DFT results

## amorphous HfO2 film on amorphous Al2O3, O vacancy (charge +2; 4.2 Å into the amorphous Al2O3 from the interface; nearest its centre are Al at 1.9 Å, O at 2.0 Å and O at 2.1 Å) in a stack
PBEsol on HSE06 geometries results
remark: atoms' shifts narrowly missed their lab check; one small model of the interface; includes a wider rearrangement of the stack
initial-state Al 2p XPS shift produced by the defect at a single atomic site 2.7 Å from its center: 0.98 eV
defect-induced chemical shift of the oxygen 1s binding energy (initial state, one atom, lower-valued of 2 environments at 2.8 Å from the defect centre): 0.22 eV
initial-state contribution to the defect-induced O 1s binding-energy shift ΔE_B of an individual atom 2.8 Å from the defect center (algebraically higher of 2 distinct shifts at that distance): 0.69 eV
initial-state O 1s XPS shift produced by the defect at a single atomic site 2.9 Å from its center: 0.31 eV
initial-state Al 2p XPS shift produced by the defect at a single atomic site 3.1 Å from its center: 0.53 eV
initial-state O 1s XPS shift produced by the defect at a single atomic site 3.1 Å from its center: 0.47 eV